Simulation summary

fluorine-on-oxygen substitutional defect in amorphous indium-gallium-zinc oxide (In:Ga:Zn molar ratio of 3:2:1), on the oxygen site formerly bound to gallium at 1.91 Å, indium at 2.17 and 2.21 Å and zinc at 2.24 Å; hybrid DFT (HSE06) (remark: a learned potential made the glass; not checked against measurements; one site in one model; includes a lasting rearrangement of the glass); Fermi level, counted upwards from the conduction band minimum, at which the ion takes two electrons and parts into a neutral O vacancy and a distant ion (charge +1): 0.83 eV
Cl occupying the oxygen site in underdense a-InGaZnO4 (ρ = 5.24 g cm⁻³), on a host O site, original nearest neighbours Zn (1.99 Å), Zn (2.00 Å), In (2.05 Å) and In (2.16 Å); DD-PBE0 (remark: a learned potential made the glass; not checked against measurements; one site in one model; includes a lasting rearrangement of the glass); Fermi level, counted upwards from the conduction band minimum, at which the ion takes two electrons and parts into a neutral O vacancy and a distant ion (charge +1): -0.24 eV
F dopant at the O site of amorphous In-Ga-O with cation ratio In:Ga = 1:2, site average; DFT (r2SCAN) (remark: a learned potential made the glass; not checked against measurements); Fermi level, counted upwards from the conduction band minimum, at which the ion takes two electrons and parts into a neutral O vacancy and a distant ion (charge +1): 0.62 eV
fluorine-on-oxygen substitutional defect in amorphous indium-gallium-zinc oxide (In:Ga:Zn molar ratio of 2:1:2), at an O site with original bond lengths of 1.78 and 1.91 Å (Ga–O) and 2.15 Å (In–O); hybrid DFT (HSE06) (remark: a learned potential made the glass; not checked against measurements; one site in one model); Fermi level, counted upwards from the conduction band minimum, at which the ion takes two electrons and parts into a neutral O vacancy and a distant ion (charge +1): 0.67 eV
Cl dopant at the O site of amorphous In-Zn-O with cation ratio In:Zn = 1:3, site average; DFT (r2SCAN) (remark: a learned potential made the glass; not checked against measurements; some of the neutral vacancies are shallow in r2SCAN, and may ionise in a larger cell); Fermi level, counted upwards from the conduction band minimum, at which the ion takes two electrons and parts into a neutral O vacancy and a distant ion (charge +1): 0.96 eV
F on O's site in amorphous In-Ga-Zn oxide (In:Ga:Zn = 1:1:2), at an O site originally bonded to Zn at 1.97 Å, In at 2.12 Å, In at 2.17 Å, In at 2.30 Å; HSE06 (relaxed in HSE06) (remark: a learned potential made the glass; not checked against measurements; one site in one model); Fermi level, counted upwards from the conduction band minimum, at which the ion takes two electrons and parts into a neutral O vacancy and a distant ion (charge +1): 0.19 eV